Computed values

We ran r2SCAN shifted to the HSE06 gap on RaTiB2O6 (R-3m) and found that its n(0) is 1.90, its high-frequency dielectric constant is 3.61, its 589 nm refractive index is 1.94, its birefringence Δn at long wavelengths is 0.123, its birefringence at 589 nm is 0.137 and its Abbe number is 28. When KCl2 (C2/m) is calculated with r2SCAN+rVV10 shifted to the HSE06 gap, the n(0) is 1.79, the high-frequency dielectric constant is 3.21, the 589 nm refractive index is 1.90, the birefringence Δn at long wavelengths is 0.736, the birefringence at 589 nm is 0.955 and the direct absorption onset at α = 1 μm⁻¹ is 3.72 eV. We ran r2SCAN shifted to the HSE06 gap on SnZnF6 (P-31c) and found that its n(0) is 1.48, its high-frequency dielectric constant is 2.18, its 589 nm refractive index is 1.49, its birefringence Δn at long wavelengths is 0.007, its birefringence at 589 nm is 0.007 and its Abbe number is 80. We ran r2SCAN shifted to the HSE06 gap on Sn2Ge2O7 (P-1) and found that its n(0) is 1.97, its high-frequency dielectric constant is 3.90, its 589 nm refractive index is 2.04, its birefringence Δn at long wavelengths is 0.051, its birefringence at 589 nm is 0.062 and its Abbe number is 18. When MnKCl2F (P4/mmm) is calculated with r2SCAN+U shifted to the HSE06 gap, the n(0) is 1.66, the high-frequency dielectric constant is 2.76, the 589 nm refractive index is 1.68, the birefringence Δn at long wavelengths is 0.084, the birefringence at 589 nm is 0.092 and the Abbe number is 45. We ran r2SCAN+rVV10 shifted to the HSE06 gap on AcCe2Na3Te6 (C2/m) and found that its n(0) is 2.36, its high-frequency dielectric constant is 5.58, its 589 nm refractive index is 2.51, its birefringence Δn at long wavelengths is 0.106, its birefringence at 589 nm is 0.137 and its direct absorption onset at α = 1 μm⁻¹ is 3.36 eV. We ran r2SCAN shifted to the HSE06 gap on Fr2N2O5 (Ima2) and found that its n(0) is 1.62, its high-frequency dielectric constant is 2.62, its 589 nm refractive index is 1.64, its birefringence Δn at long wavelengths is 0.115, its birefringence at 589 nm is 0.125 and its Abbe number is 44. We ran r2SCAN+U shifted to the HSE06 gap on V2MnO6 (C2/m) and found that its n(0) is 2.23, its high-frequency dielectric constant is 4.98, its 589 nm refractive index is 2.40, its birefringence Δn at long wavelengths is 0.230, its birefringence at 589 nm is 0.323 and its direct absorption onset at α = 1 μm⁻¹ is 2.60 eV. We ran r2SCAN+rVV10 shifted to the HSE06 gap on PaHg2Tl2I6 (C2/m) and found that its n(0) is 2.15, its high-frequency dielectric constant is 4.61, its 589 nm refractive index is 2.24, its birefringence Δn at long wavelengths is 0.124, its birefringence at 589 nm is 0.145 and its direct absorption onset at α = 1 μm⁻¹ is 3.56 eV. When C5H16CrN2O4 (P-1) is calculated with r2SCAN+rVV10 shifted to the HSE06 gap, the n(0) is 1.75, the high-frequency dielectric constant is 3.05, the 589 nm refractive index is 1.78, the birefringence Δn at long wavelengths is 0.019, the birefringence at 589 nm is 0.019 and the Abbe number is 28. When Fe2Te3O9 (Pnma) is calculated with r2SCAN+U shifted to the HSE06 gap, the n(0) is 2.12, the high-frequency dielectric constant is 4.48, the 589 nm refractive index is 2.20, the birefringence Δn at long wavelengths is 0.079, the birefringence at 589 nm is 0.081 and the Abbe number is 16. We ran r2SCAN shifted to the HSE06 gap+SOC on Rb2Pb2O3 (I213) and found that its n(0) is 2.13, its high-frequency dielectric constant is 4.55, its 589 nm refractive index is 2.36, its direct absorption onset at α = 1 μm⁻¹ is 1.99 eV, its calculated excess of the optical onset over the energy gap is 0.11 eV and its direct absorption onset at α = 10 μm⁻¹ is 3.08 eV.